## amorphous In2O3, O atom (bonded to 4 In; 3.50 Å from the defect) (the lower in coupling of 2 such) at an O vacancy (charge +2; the missing O was bonded to 3 In; nearest metals In at 2.2 Å, In at 2.3 Å, In at 2.4 Å, In at 3.1 Å and In at 3.2 Å)
LAK on r2SCAN geometries results
remark: such values missed their lab check; a learned potential made the glass
¹⁷O QCC (C_Q): -2.69 MHz

## Zn/Cu(111) (single adatom)
transition-state theory on RPBE with r2SCAN+rVV10's prefactor results
remark: the same calculation in r2SCAN+rVV10 missed its lab check on barriers; only a scale, as the barrier is under 3 kT
hopping rate per path in the easiest direction at 25 °C: 2.9e+11 s⁻¹
hopping rate per path in the easiest direction at 100 °C: 4e+11 s⁻¹
hopping rate per path in the easiest direction at 250 °C: 6e+11 s⁻¹
hopping rate per path in the easiest direction at 400 °C: 7.5e+11 s⁻¹

## amorphous indium zinc oxide with an atomic In:Zn ratio of 1:5, Zn atom (bonded to 4 O; 2.89 Å from the defect) at two interstitial H from a split H2 (charge 0; as one H on metal and a hydroxyl; the metals nearest to either H are Zn at 1.7 Å, Zn at 1.7 Å, Zn at 2.3 Å, Zn at 2.4 Å and Zn at 2.6 Å)
HSE06 on r2SCAN geometries results
remark: such values missed their lab check; a learned potential made the glass
C_Q(⁶⁷Zn): 16.9 MHz

## the reaction Ir(EtCp)(chd)* + O* → Ir(cyclo[CH2CHCHCHCHCH])(EtCp)* + OH* on Ir(111) precovered with 5.0 O per nm², 1.61 nm² cell, chd: 1,3-cyclohexadiene
rev-vdW-DF2 results
remark: this method missed its lab check on clean surfaces' barriers; the clean surface's cell may differ in width
ETS(covered) − ETS(clean), both relative to the gas phase: 0.16 eV

## In-terminated InP(001)/Al2O3 heterostructure, P atom (bonded to 1 P at 2.36 Å and 3 In at 2.46 to 2.57 Å; bonded to the added P; 2.2 Å into the InP from the interface) at P on In's site (charge 0; 0.4 Å into the InP from the interface) in a stack
HSE06 ΔSCF results
remark: atoms' shifts narrowly missed their lab check; one small model of the interface; this charge may be bound only by the small cell
change in the same atom's P 2p binding energy on introducing the defect: 0.08 eV

## Al3 Sc1 (space group Pm-3m), L1_2 structure, at 8 GPa hydrostatic pressure, uniaxial tension along [111], other stresses relaxed, stress and strain measured from the pressurized state
DFT-r2SCAN results
spacing of the Al-Al neighbours stretched most by the load at 12.5% strain in tension: 3.045 Å
spacing of the Al-Al neighbours stretched most by the load at 15% strain in tension: 3.093 Å
spacing of the Al-Al neighbours stretched most by the load at 17.5% strain in tension: 3.140 Å
spacing of the Al-Al neighbours stretched most by the load at 20% strain in tension: 3.189 Å
spacing of the Al-Al neighbours stretched most by the load at 22.5% strain in tension: 3.238 Å
spacing of the Al-Al neighbours stretched most by the load at 25% strain in tension: 3.287 Å

## wurtzite GaN, complex formed by a N self-interstitial and a Sc substitutional on Ga, overall spin moment 1 μB when the defect charge is +2, 2 μB when it is +1
DD-r2SCAN results
remark: such values missed their lab check
Eem for electron capture at q = +2 (vertical, if radiative): 1.44 eV
vertical photoionization energy for hole emission from charge state +2: 2.25 eV

## Zr in place of one Si atom 2.5 Å below the Ni/Si-terminated NiSi(111) surface, axes b < a < c
RPBE on rescaled rev-vdW-DF2 geometries results
remark: the same calculation in rev-vdW-DF2 missed its lab check on pure metals; a whole plane shifted sideways, so it may depend on the slab's size
substitution energy of Zr for Si relative to bulk Zr and bulk Si: 0.04 eV
segregation energy relative to the equivalent site 4.9 Å below the surface (negative if this site is favored): -0.54 eV